Calculated properties

According to r2SCAN ΔSCF on HSE06 geometries, a Si atom (bonded to 1 O at 1.64 Å, 1 N at 1.71 Å and 2 Si at 2.29 to 2.34 Å; bonded to the added N; 2.5 Å into the Si from the interface) at a regular Si-Si bond with added NH (charge 0; 1.2 Å into the Si from the interface) in a stack of Si(001)–SiO2 interface model 3 (remark: atoms' shifts narrowly missed their lab check; one small model of the interface; the frozen core made Si's shifts 12% too large in test molecules) has a Si 2p core-level shift relative to the same atom in the defect-free structure of 0.50 eV. According to PBEsol ΔSCF on HSE06 geometries, a Si atom (bonded to 4 O at 1.58 to 1.80 Å; 3.1 Å from the defect's centre; 3.8 Å into the amorphous SiO2 from the interface) at an O vacancy (charge +2; 2.0 Å into the amorphous SiO2 from the interface) in a stack of interface model of monoclinic HfO2(001) on a-SiO2 (remark: atoms' shifts narrowly missed their lab check; one small model of the interface; atoms move off their sites; the frozen core made Si's shifts 12% too large in test molecules) has a Si 2p CLS vs. mean BE inside defect-free a-SiO2 of 1.41 eV, an initial-state term of the Si 2p XPS chemical shift, measured from the mean peak position within the amorphous SiO2 layer of the model without the defect of 1.60 eV and a Si 2p final-state shift, referenced to the mean peak position in the interior of the pristine amorphous SiO2 of -0.19 eV. According to PBEsol ΔSCF on HSE06 geometries, a Si atom (bonded to 1 H at 1.48 Å and 3 C at 1.87 to 1.90 Å; bonded to the added H; 0.7 Å into the 4H-SiC from the interface at the Si face (0001) of 4H-SiC) at an O vacancy with added 2 H (charge 0; 1.3 Å into the amorphous SiO2 from the interface at the Si face (0001) of 4H-SiC) in a stack of nitrided SiO2 on the (0001) and (000-1) faces of 4H-SiC (remark: atoms' shifts narrowly missed their lab check; one small model of the interface; the frozen core made Si's shifts 12% too large in test molecules) has a Si 2p CLS vs. the mean BE inside defect-free 4H-SiC of -0.23 eV, an initial-state part of ΔEB(Si 2p) w.r.t. the mean EB of interior sites in 4H-SiC with the defect absent of -0.45 eV and a final-state (FS) part of the silicon 2p photoemission line shift from the interior average of the 4H-SiC in the absence of the defect of 0.22 eV. At the HSE06 ΔSCF on r2SCAN geometries level, the Si_C–N_C center in 4H-SiC (4H polytype, charge -1, on the C site with 4 Si at 1.89 Å and the C site with 4 Si at 1.88 to 1.90 Å, atom: Si with 4 Si at 2.16 to 2.21 Å, part of the defect) (remark: such values missed their lab check; the frozen core may make Si's shifts 10 to 20% too large) shows a Si 2p core-level shift with respect to the site-averaged pristine bulk value of -3.41 eV. According to PBEsol ΔSCF on HSE06 geometries, a Si atom (bonded to 4 Si at 2.34 to 2.62 Å; 2.1 Å from the defect's centre; 3.4 Å into the Si0.75Ge0.25 from the interface) at a Ge vacancy (charge -1; spin moment 1 μB; 2.1 Å into the Si0.75Ge0.25 from the interface) in a stack of SiO2/Si0.75Ge0.25(001) strained to Si (remark: atoms' shifts narrowly missed their lab check; one small model of the interface; the alloy is an ordered stand-in; the mean of any spin-split line; the frozen core made Si's shifts 12% too large in test molecules) has a Si 2p core-level shift relative to the same atom in the defect-free structure of -0.77 eV.